Computed values

According to optB88-vdW//rev-vdW-DF2, SiHCl3 adsorbed on Si-terminated IrSi(011) (axes b < a < c) precovered with 3.8 PF3 per nm² (slab cell with a surface area of 1.57 nm²) (remark: the same calculation in rev-vdW-DF2 missed its lab check on clean surfaces) has an adsorption energy (negative if bound) of -0.50 eV and a change in adsorption energy from the clean surface (positive if weaker) of 0.04 eV.

At the HSE06 on r²SCAN geometries level, a Ga atom (with a share of the trapped electrons; neighbours O at 1.85, 1.89 and 1.91 Å; nearest metal Ga at 2.44 Å; 1.5 Å from the defect) at an O vacancy (charge 0; the missing O was bonded to 2 Ga and 1 Zn; nearest metals Ga at 1.2 Å, Ga at 1.5 Å, Zn at 2.7 Å, Ga at 3.5 Å and Zn at 3.6 Å) in amorphous ternary oxide containing gallium and zinc in a mole ratio of 2 to 1 (remark: such values missed their lab check; a learned potential made the glass; includes a lasting rearrangement of the glass) shows a quadrupole coupling C_Q of ⁷¹Ga of -22.5 MHz and a field-gradient asymmetry η of 0.35.

According to PBEsol on r²SCAN+rVV10 geometries, the 5-cation-layer free-standing R3 HfO2(111) slab (indexed on a 5.1 × 5.1 × 5.1 Å cell, with 2 × (O replaced by NH) on each face per 44 Å² cell, faces named by its polarization as cut) (remark: not checked against measurements; the film left that phase as it relaxed, and what it became depends on the search) has an excess energy per surface area (mean of both faces, relative to the crystal and free NH3 and H2O at 0 K) of 1.639 J/m² and an energy relative to the bulk monoclinic (P21/c) phase and free NH3 and H2O at 0 K of 643.2 meV per cation.

At the RPBE on r²SCAN+rVV10 geometries level, one Ta atom on free-standing pristine monolayer 1H-WSe2, at 4% biaxial tension (remark: not checked against measurements; may not be converged) shows a barrier to pass through the sheet from its deepest site of 4.03 eV.

At the r²SCAN+rVV10 level, the band of the bend of OH bonded to Hf and Si (one mode per cell) at the reacting site after the step O-HfCl3* + glycol → O-HfCl2(OCH2CH2OH)* + HCl (earlier: HfCl4 binds at O-H and loses Cl as HCl) on α-cristobalite SiO2(101) surface with 4.9 single silanol groups per nm² (1.6 nm² per periodic cell) (remark: such values missed their lab check in r2SCAN+rVV10; the product may have lower forms) shows a harmonic wavenumber of 1062 cm-1.

At the r²SCAN+rVV10//rev-vdW-DF2 level, the reaction Rh(EtCp)(cod)* → Rh(EtCp)* + cod* on Rh(211) precovered with 1.1 (EtCp) per nm² (1.78 nm² cell, cod: 1,5-cyclooctadiene) (remark: the same calculation in rev-vdW-DF2 missed its lab check on clean surfaces' barriers; the clean surface was searched harder than the layer; DFT didn't follow the whole path; the slab's lower magnetic state isn't used; the clean surface's value is doubtful) shows an energy of the transition state less that on the clean surface, both relative to the gas of 0.33 eV.

At the LAK on r²SCAN geometries level, a Ga atom (bonded to 4 O; 3.41 Å from the defect) at interstitial H (charge -1; as H on metal; nearest metals Zn at 1.7 Å, Zn at 1.8 Å, Zn at 2.9 Å, Zn at 3.0 Å and Ga at 3.1 Å) in amorphous Ga-Zn oxide (Ga:Zn = 1:5) (remark: such values missed their lab check; a learned potential made the glass; usually not the lowest form at this charge) shows a quadrupole coupling C_Q of ⁷¹Ga of 16.3 MHz.

According to rev-vdW-DF2, dissociation of adsorbed HCHO into HCO* and H* on Al-terminated Ni2Al3(10-11) (remark: this method missed its lab check; the barrier may be too low, as DFT didn't follow the whole path) has an activation barrier from the adsorbed reactant of 0.88 eV and an energy of the transition state relative to the gas-phase reactant of -1.73 eV.

According to HSE06 on r²SCAN geometries, an In atom (neighbours O at 2.08, 2.11, 2.14, 2.20 and 2.32 Å; nearest metal Zn at 2.76 Å; 3.59 Å from the defect) at an O vacancy with one H 3.9 Å away (charge 0; as H on metal; the missing O was bonded to 1 In, 2 Ga and 1 Zn; the metals nearest to the vacant site are In at 2.0 Å, Zn at 2.3 Å, Zn at 2.4 Å, In at 2.6 Å and Zn at 3.5 Å) in reduced-density amorphous InGaZnO4 (ρ = 5.24 g cm⁻³) (remark: not checked against measurements; a learned potential made the glass; it may ionize in a larger cell; this method's Ga and In couplings were 30 to 70% too small in two measured radicals; the isotropic part lacks core polarization; this form is never the stable one in HSE06) has an isotropic ¹¹⁵In hyperfine coupling of 286 MHz, a principal ¹¹⁵In hyperfine value (smallest in size) of 285 MHz, a principal ¹¹⁵In hyperfine value (middle in size) of 285 MHz and a principal ¹¹⁵In hyperfine value (largest in size) of 289 MHz.

According to rev-vdW-DF2, adsorbed MoF6 on the Si-terminated tetragonal-phase MoSi2(112) slab with a preadsorbed N(CH3)2 coverage of 3.2 nm⁻² (slab cell with a surface area of 1.24 nm²) (remark: this method missed its lab check on clean surfaces) has an adsorption energy (negative if bound) of -2.51 eV.

At the r²SCAN ΔSCF on r²SCAN+rVV10 geometries level, an N atom (bonded to 2 C, and to In of the surface) of intact adsorbed pyridine on clean (111) facet of bixbyite-structured In2O3 (at a coverage of 0.56/nm²) shows a core-level N 1s binding energy (from the vacuum level of the adsorbate-free surface, calibrated to one measured line) of 405.11 eV.

According to r²SCAN+rVV10, fluorinated α-Al2O3(1-102) (8.2 nm⁻² terminal F, 8.2 nm⁻² bridging F) with adsorbed PH3 (not dissociated, surface concentration 0.82E14 cm-2) (remark: the surface is metastable, as it has a lower form; a bond of the surface opens) has a net Bader charge on the adsorbate of 0.14 e and a vacuum level shift on adsorption of -1.75 eV.